15R-ZnS [R3m], +6.75% shear strain between [11-20] and [1-100]
functional: mBJ
mean electron effective mass: 0.27 m_e
lab value: unstrained ZnS (phase not stated): electron mass 0.28 m_e (at Γ)

rock-salt lithium chloride, +1% equibiaxial strain in (001)
functional: r2SCAN
mean electron effective mass: 0.47 m_e

Br$_2$Cl$_3$F$_3$ [Cm], +0.75% equibiaxial strain in (001)
functional: PBE+D3(BJ)
remark: doubtful
mean electron effective mass: 1.66 m_e

SnSi7C8 [P3m1], +4.5% shear strain between [11-20] and [0001]
functional: PBE
mean electron effective mass: 0.43 m_e

ordered Ba$_{0.5}$Ca$_{0.5}$TiO$_3$ [Pm], pressurized to 12 GPa
functional: PBEsol
mean electron effective mass: 0.53 m_e

HfO$_8$Si$_3$ [P2], -0.75% equibiaxial strain in (001)
functional: LDA
mean electron effective mass: 0.86 m_e

cubic SrF2 [Fm-3m], +1.5% biaxial strain in the (001) plane, other dimensions held
functional: PBE
mean electron effective mass: 0.52 m_e

Cd$_3$Hg$_3$S$_5$Se [P3m1]
functional: r2SCAN
mean electron effective mass: 0.06 m_e